Calculated properties

| compound | symmetry | case | functional | work function [eV] |
|---|---|---|---|---|
| InHf2N | #194 | (10-11) surface, N-terminated, with In beneath | r2SCAN meta-GGA | 4.00 |
| ZnZrSc2N | #123 | (101) surface, ScZnN-terminated, with ScZr beneath | r2SCAN meta-GGA | 2.95 |
| HoMgIn | P-62m | (11-21) surface, ending in MgIn over Ho | r2SCAN meta-GGA | 3.79 |
| SrNi2Si | Pmmn | (011) surface, ending in Sr over Ni | r2SCAN meta-GGA | 3.01 |
| ZrPd5 | Cmmm | (110) surface, ending in Pd over Pd and Zr | r2SCAN meta-GGA | 4.54 |
| perovskite calcium ferrate(IV) | #62 | (010) surface, O-terminated, with Fe beneath | r2SCAN meta-GGA | 5.78 |
| In2PdSr | #63 | (001) surface, terminated by a half layer of In, with In beneath | r2SCAN meta-GGA | 4.00 |
| Co12YB6 | #166 | (10-11) surface, Y-terminated, with 2 Co beneath | r2SCAN meta-GGA | 3.56 |